Simulation summary

BrClHg [No. 11] by r²SCAN+rVV10 shifted to the HSE06 gap -> direct absorption edge (α = 1 μm⁻¹) 3.73 eV, theoretical blueshift of the absorption onset from the bandgap 0.37 eV, direct absorption edge (α = 10 μm⁻¹) 4.43 eV, direct absorption coefficient at 589 nm 0.00 per μm, maximum theoretical PV efficiency for a 0.5-micrometer-thick absorber (direct absorption only) 0.5 %
AgKN$_{2}$O$_{6}$ [No. 15] by r²SCAN shifted to the HSE06 gap -> direct absorption edge (α = 1 μm⁻¹) 4.14 eV, theoretical blueshift of the absorption onset from the bandgap 0.20 eV, direct absorption edge (α = 10 μm⁻¹) 4.70 eV, direct absorption coefficient at 589 nm 0.00 per μm, maximum theoretical PV efficiency for a 0.5-micrometer-thick absorber (direct absorption only) 0.0 %
NiAu$_{2}$(CN)$_{8}$·8H$_{2}$O [No. 2] by r²SCAN+rVV10 shifted to the HSE06 gap -> direct absorption edge (α = 1 μm⁻¹) 5.28 eV, theoretical blueshift of the absorption onset from the bandgap 0.38 eV, direct absorption edge (α = 10 μm⁻¹) 7.38 eV, direct absorption coefficient at 589 nm 0.00 per μm, maximum theoretical PV efficiency for a 0.5-micrometer-thick absorber (direct absorption only) 0.0 %
Li2Mn3O7 [P-1] by r²SCAN+U shifted to the HSE06 gap -> direct absorption edge (α = 1 μm⁻¹) 3.60 eV, theoretical blueshift of the absorption onset from the bandgap 0.16 eV, direct absorption edge (α = 10 μm⁻¹) 4.15 eV, direct absorption coefficient at 589 nm 0.00 per μm, maximum theoretical PV efficiency for a 0.5-micrometer-thick absorber (direct absorption only) 0.8 %
BiGeO$_{5}$Y [No. 61] by r²SCAN shifted to the HSE06 gap -> direct absorption edge (α = 1 μm⁻¹) 5.04 eV, theoretical blueshift of the absorption onset from the bandgap 0.20 eV, direct absorption edge (α = 10 μm⁻¹) 5.19 eV, direct absorption coefficient at 589 nm 0.00 per μm, maximum theoretical PV efficiency for a 0.5-micrometer-thick absorber (direct absorption only) 0.0 %
CaH$_{6}$O$_{16}$S$_{4}$ [No. 2] by r²SCAN+rVV10 shifted to the HSE06 gap -> direct absorption edge (α = 1 μm⁻¹) 9.13 eV, theoretical blueshift of the absorption onset from the bandgap 1.05 eV, direct absorption edge (α = 10 μm⁻¹) 9.71 eV, direct absorption coefficient at 589 nm 0.00 per μm, maximum theoretical PV efficiency for a 0.5-micrometer-thick absorber (direct absorption only) 0.0 %
RbCu$_{2}$(CN)$_{3}$·H$_{2}$O [No. 14] by r²SCAN+rVV10 shifted to the HSE06 gap -> direct absorption edge (α = 1 μm⁻¹) 3.79 eV, theoretical blueshift of the absorption onset from the bandgap 0.11 eV, direct absorption edge (α = 10 μm⁻¹) 4.15 eV, direct absorption coefficient at 589 nm 0.00 per μm, maximum theoretical PV efficiency for a 0.5-micrometer-thick absorber (direct absorption only) 0.3 %
iron uranium bromide (FeUBr$_{6}$) [No. 12] by r²SCAN+U+rVV10 shifted to the HSE06 gap -> direct absorption edge (α = 1 μm⁻¹) 3.77 eV, theoretical blueshift of the absorption onset from the bandgap 0.89 eV, direct absorption edge (α = 10 μm⁻¹) 4.06 eV, direct absorption coefficient at 589 nm 0.00 per μm, maximum theoretical PV efficiency for a 0.5-micrometer-thick absorber (direct absorption only) 1.4 %